First-principles data

When a Ge-for-As substitution in zinc-blende aluminium arsenide [F4̄3m, #216] (charge -1, defect conc. 1E20 cm-3, w/o free-carrier scattering) is calculated with HSE06 (partly with r²SCAN force constants) + T-matrix and Boltzmann transport (remark: the same calculation in r2SCAN missed its lab check on dopants that give free carriers; the defect's scattering is probably a little low; the change in the bonds probably reaches beyond the atoms calculated), the average phonon-defect scattering rate at 0.5 THz is 0.0014 ns⁻¹, the average phonon-defect scattering rate at 1 THz is 0.025 ns⁻¹, the average phonon-defect scattering rate at 1.5 THz is 0.14 ns⁻¹, the average phonon-defect scattering rate at 2 THz is 0.69 ns⁻¹, the average phonon-defect scattering rate at 3 THz is 18 ns⁻¹ and the average phonon-defect scattering rate at 4 THz is 13 ns⁻¹.

When an interstitial F atom in zinc-blende indium(III) phosphide [F4̄3m, #216] (charge -1, defect conc. 1E20 cm-3, w/o free-carrier scattering) is calculated with r²SCAN + T-matrix and Boltzmann transport (remark: this method missed its lab check on dopants that give free carriers; the defect's scattering is probably a little low), the average phonon-defect scattering rate at 0.5 THz is 0.036 ns⁻¹, the average phonon-defect scattering rate at 1 THz is 0.88 ns⁻¹, the average phonon-defect scattering rate at 1.5 THz is 9.2 ns⁻¹, the average phonon-defect scattering rate at 2 THz is 31 ns⁻¹ and the average phonon-defect scattering rate at 3 THz is 26 ns⁻¹.

When an interstitial H atom in rutile stannic oxide (charge +1, defect conc. 1E20 cm-3, w/o free-carrier scattering) is calculated with r²SCAN + T-matrix and Boltzmann transport (remark: this method missed its lab check on dopants that give free carriers; the defect's scattering is probably a little low), the average phonon-defect scattering rate at 1.5 THz is 0.27 ns⁻¹, the average phonon-defect scattering rate at 2 THz is 1.0 ns⁻¹, the average phonon-defect scattering rate at 3 THz is 13 ns⁻¹, the average phonon-defect scattering rate at 4 THz is 22 ns⁻¹, the average phonon-defect scattering rate at 6 THz is 30 ns⁻¹ and the average phonon-defect scattering rate at 8 THz is 42 ns⁻¹.

When an As-for-Ga substitution in β-gallia (octahedral Ga site, +2 charge state, free-carrier scattering neglected, defect concentration 1×10²⁰ cm⁻³) is calculated with r²SCAN + T-matrix and Boltzmann transport (remark: this method missed its lab check on dopants that give free carriers; the defect's scattering is probably a little low), the average phonon-defect scattering rate at 1.5 THz is 0.74 ns⁻¹, the average phonon-defect scattering rate at 2 THz is 4.0 ns⁻¹, the average phonon-defect scattering rate at 3 THz is 16 ns⁻¹, the average phonon-defect scattering rate at 4 THz is 49 ns⁻¹ and the average phonon-defect scattering rate at 6 THz is 61 ns⁻¹.